Computed values

amorphous In-Ga-Zn oxide (In:Ga:Zn = 2:1:1), In atom (bonded to 5 O; 2.70 Å from the defect) at an O vacancy (charge +2; the missing O was bonded to 2 In and 2 Zn; nearest metals Zn at 1.8 Å, Zn at 2.1 Å, In at 2.3 Å, In at 2.7 Å and Ga at 3.3 Å)
functional: r2SCAN
remark: not checked against measurements; a learned potential made the glass; includes a lasting rearrangement of the glass; without the cell's charged background, about 0.2 eV higher per unit of positive charge; with the core hole its sign may differ
ΔE_B(In 1s, initial state) with respect to the pristine-film In average: 0.02 eV
initial-state contribution to the In 1s binding energy shift, referenced to the same atom with no defect present: -0.12 eV

OSG network (SiCOH) of composition Si22C22O33H66 with as many CH3 groups as silicon atoms, one Ar atom, at one cell's bottleneck, centred 1.81 Å from the nearest atom of the undisturbed glass, closest contact Ar to H 2.67 Å, at the transition state
functional: r²SCAN+rVV10
remark: the glass is a bond-switching model; the top is approximate, as no saddle converged
highest harmonic normal-mode frequency of the gas species with the glass network fixed: 140 1/cm
2nd highest harmonic normal-mode frequency of the gas species with the glass network fixed: 90 1/cm

TiN(100) (clean surface), surface Ti atom (bonded to 5 N, and to 2 C of the adsorbate; 0.1 Å below the adsorbate-free surface's top heavy atom) beside intact adsorbed C2H4, coverage 0.86 per nm²
functional: r²SCAN+rVV10
minimum Ti–N bond length: 2.08 Å
maximum bond distance r_max(Ti–N): 2.14 Å
bond length between surface Ti and adsorbate C: 2.70 Å

a-In-Ga-Zn-O (In:Ga:Zn = 5:1:6) containing an O_i defect, at a site where it rests at charge 0 as a peroxide ion, with O bonded to Zn at 2.00 Å, In at 2.18 Å, and O bonded to Zn at 2.05 Å, In at 2.20 Å, In at 2.34 Å
functional: HSE06
remark: a learned potential made the glass; not checked against measurements, and a related check on crystals missed; a single hole may be bound too weakly; one site in one model; includes a lasting rearrangement of the glass
E_CBM - E(0/−): 0.55 eV
E_CBM - E(−/2−): 1.26 eV
E(0/−) - E_VBM: 1.67 eV
E(−/2−) - E_VBM: 0.97 eV

wz-AlN:Ca,Ti with 12.5% Ca and 12.5% Ti as percentages of all cation sites, stress-free, one quasi-random Al36Ca6Ti6N48 cell
functional: HSE06
remark: the same calculation in r2SCAN+rVV10 missed its lab check
thickness-mode electromechanical coupling coefficient kt²: 9.2 %

gas-phase electron-impact dissociative ionization WS2 + e⁻ → S⁺ + WS + 2e⁻
functional: ωB97M-V//ωB97X-D3(BJ)
remark: not checked against measurements; a ground state's spin is unsure
thermochemical threshold E_th(0 K): 15.38 eV

Cu2O(100) surface bearing 5.6 bridging OH groups per nm², representing the native oxide of copper, reaction [C5H7O2]* + Ru(tmm)(CO)3 → [C5H7O2]Ru(tmm)(CO)2* + CO (Ru(tmm)(CO)3 = tricarbonyl(trimethylenemethane)ruthenium) at a full inhibitor layer of acetylacetone (enol) (bound by Hacac + OH* → C5H7O2* + H2O; 2.8 per nm²), less one molecule per cell,, 1.43 nm² cell
functional: optB88-vdW//r²SCAN+rVV10
remark: not checked against measurements; an unconfirmed saddle
ΔE‡ relative to the separated reactants: 1.40 eV
ΔE‡ (from the adsorbed state): 2.21 eV

pair of neutral Mo and Ba atoms in vacuum, lowest electronic state found, spin-unrestricted
functional: scalar-relativistic r²SCAN
expectation value of the S² operator with the atoms 0.8 Å apart: 0.00
expectation value of the S² operator with the atoms 0.9 Å apart: 0.00
expectation value of the S² operator with the atoms 1 Å apart: 0.00
expectation value of the S² operator with the atoms 1.1 Å apart: 0.00
expectation value of the S² operator with the atoms 1.2 Å apart: 2.01
expectation value of the S² operator with the atoms 1.3 Å apart: 2.01